Computed values

Calculations on one impact of a neutral 25 eV Ar atom on H-passivated Si(111) (one H per top Si) after 5.2 per nm² of H-to-Cl exchange (vertical incidence, aimed 0.1 Å from the highest Si, line passing 0.10 Å from an H at z = +1.5 Å and 0.10 Å from an Si at z = 0 (z up from the top), slab 0 K, depth below the host's top atom, negative above) with r2SCAN molecular dynamics (remark: one trajectory, not a mean) yield a kinetic energy carried by the projectile 1.2 fs into the trajectory of 25.02 eV, a kinetic energy carried by the projectile 7.1 fs into the trajectory of 24.92 eV, a kinetic energy carried by the projectile 13 fs into the trajectory of 23.99 eV, a kinetic energy carried by the projectile 19 fs into the trajectory of 19.70 eV, a kinetic energy carried by the projectile 22.2 fs into the trajectory of 15.24 eV and a kinetic energy carried by the projectile 26.2 fs into the trajectory of 11.51 eV.